- α-cristobalite SiO2(101) surface with 4.9 F atoms per nm², recoil ejection of O from the surface, kick 25° from the outward normal at a random open azimuth to the O atom, which has 2 O-Si bonds to the surface and lies 1.42 Å below the highest atom, 1.63 nm² cell at 0 K, one trajectory after a recoil of 14.03 eV: r2SCAN molecular dynamics atomic-sphere-projected spin magnetic moment of the oxygen at 5.02 fs into the trajectory 0.00 μB, atomic-sphere-projected spin magnetic moment of the oxygen at 10.07 fs into the trajectory 0.00 μB, atomic-sphere-projected spin magnetic moment of the oxygen at 16.63 fs into the trajectory 0.51 μB, atomic-sphere-projected spin magnetic moment of the oxygen at 24.85 fs into the trajectory 1.25 μB, atomic-sphere-projected spin magnetic moment of the oxygen at 34.47 fs into the trajectory 1.40 μB, atomic-sphere-projected spin magnetic moment of the oxygen at 45.4 fs into the trajectory 1.48 μB